Computed values

| Compound | System | Method | Remark | Result |
|---|---|---|---|---|
| otherwise chlorine-covered silicon (001)-(2×1) surface | reaction C2H4(g) → C2H4* (addition to dangling bonds; one C atom bonds to each site) at the two atoms of one dimer (bare Ge and bare Ge), 2.36 nm² surface cell | r²SCAN+rVV10 | not checked against measurements | adsorption energy before reaction (negative if bound) -1.00 eV; reaction energy (from the separated reactants to the product) -1.77 eV |
| H-precovered 4H-SiC(000-1) surface with bilayer steps, bare only where the reaction needs open sites | reaction SiCl4(g) → SiCl3* + Cl* (dissociative adsorption; SiCl3 goes to the C atom and Cl to the Si atom) at an atom of a step's edge and a top atom bonded to it (bare Si and bare C), 2.62 nm² surface cell | HSE06-D3(BJ)//r²SCAN+rVV10 | not checked against measurements | adsorption energy before reaction (negative if bound) -0.58 eV; reaction energy (from the separated reactants to the product) -3.70 eV |
| α-cristobalite SiO2(101) with 4.9 single silanols per nm² | etch step (*O)3SiBr + HCl(g) → (*O)2SiBrCl + *OH (HCl breaking the Si-O back bond), 1.63 nm² cell | r²SCAN+rVV10 | not checked against measurements | adsorption energy before reaction (negative if bound) -0.34 eV; reaction energy (from the separated reactants to the product) 0.91 eV; reaction energy (from the separated reactants to the product, at the best site found) 0.08 eV |
| β-Si3N4(0001) bearing 6.0 NH2 groups and 6.0 NH groups per nm² | reaction N-Hf(NEtMe)3* + N2H4 → N-Hf(NEtMe)2(NHNH2)* + HNEtMe (co-reactant's ligand exchange; following N-H* + Hf(NEtMe)4 → N-Hf(NEtMe)3* + HNEtMe; the grafted Hf is bonded to one NH and one NH2 of the surface), 1.50 nm² surface cell | HSE06-D3(BJ)//r²SCAN+rVV10 | not checked against measurements | adsorption energy before reaction (negative if bound) -0.80 eV; reaction energy (from the separated reactants to the separated products) -0.17 eV; reaction energy (from the separated reactants to the separated products, at the best site found) -0.44 eV; reaction energy (from the separated reactants to the adsorbed products, before desorption) -0.30 eV; desorption energy of the gaseous product 0.13 eV |
| Cl-passivated Si(110) | reaction GeH4(g) + Cl* → H* + GeH3Cl(g) (exchange with a surface group; the two bonds swap partners) at a surface Si atom, 1.25 nm² surface cell | HSE06-D3(BJ)//r²SCAN+rVV10 | not checked against measurements; includes the strain of a crowded layer | adsorption energy before reaction (negative if bound) -0.22 eV; reaction energy (from the separated reactants to the separated products) -0.16 eV; reaction energy (from the separated reactants to the adsorbed products, before desorption) -0.49 eV; desorption energy of the gaseous product 0.34 eV |
| (2×1)-reconstructed Ge(100) surface with each dimer atom capped by a single H | etch step (*Ge)2(*GeH)GeF + HCl(g) → (*Ge)2GeClF + *GeH2 (HCl breaking the Ge-Ge dimer bond), 1.28 nm² surface cell | RPBE//r²SCAN+rVV10 | not checked against measurements | adsorption energy before reaction (negative if bound) -0.03 eV; reaction energy (from the separated reactants to the product) -0.18 eV |
| hydroxylated (-111) surface of monoclinic HfO2, bearing 2.3 terminal and 2.3 bridging OH groups per square nanometre | reaction Ru(chd)(CO)3 → Ru(chd)(CO)2* + CO (neutral ligand's displacement; chd = 1,3-cyclohexadiene), 1.31 nm² surface cell | r²SCAN+rVV10 | not checked against measurements | adsorption energy before reaction (negative if bound) -1.04 eV; reaction energy (from the separated reactants to the separated products) 0.25 eV; reaction energy (from the separated reactants to the separated products, at the best site found) 0.16 eV; reaction energy (from the separated reactants to the adsorbed products, before desorption) -0.05 eV; desorption energy of the gaseous product 0.29 eV |
| clean GaAs(001)-β2(2×4) | reaction H2S(g) → SH* + H* (dissociative adsorption) at the two atoms of one dimer (bare As and bare As), the dimer is a top one, 2.55 nm² cell | RPBE//r²SCAN+rVV10 | not checked against measurements; the adsorbed state is at another site | adsorption energy before reaction (negative if bound) -0.20 eV |